Simulation summary

1. Mo(acac)3 on Mo(110) precovered with 14.3 × 10¹⁴ Al atoms/cm², 1.75 nm² cell, acac: acetylacetonate: r²SCAN+rVV10//rev-vdW-DF2 (remark: the same calculation in rev-vdW-DF2 missed its lab check on clean surfaces; it binds differently on the clean surface) ΔE_ads relative to the clean surface (positive = weaker adsorption) 6.64 eV
2. Rh(hfac)(CO)2 adsorbed on Rh(111) precovered with 10.2 Si per nm², 1.57 nm² cell, hfac: hexafluoroacetylacetonate: RPBE//rev-vdW-DF2 (remark: the same calculation in rev-vdW-DF2 missed its lab check on clean surfaces; the surface itself rearranges; it binds differently on the clean surface) ΔE_ads relative to the clean surface (positive = weaker adsorption) -0.67 eV
3. N2 adsorbed on Ru(0001) precovered with 1.3 dmpd per nm², 1.59 nm² cell, dmpd: 2,4-dimethylpentadienyl: r²SCAN+rVV10//rev-vdW-DF2 (remark: the same calculation in rev-vdW-DF2 missed its lab check on clean surfaces; the clean surface's cell may differ in width) ΔE_ads relative to the clean surface (positive = weaker adsorption) -0.01 eV
4. Ir(CH2CHCH2)3 adsorbed on Ir(111) precovered with 3.7 NH per nm², 1.61 nm² cell: RPBE//rev-vdW-DF2 (remark: the same calculation in rev-vdW-DF2 missed its lab check on clean surfaces; the layer rearranges into a lower form than its reference; the search may have missed a lower arrangement of the layer; it binds differently on the clean surface) ΔE_ads relative to the clean surface (positive = weaker adsorption) 0.64 eV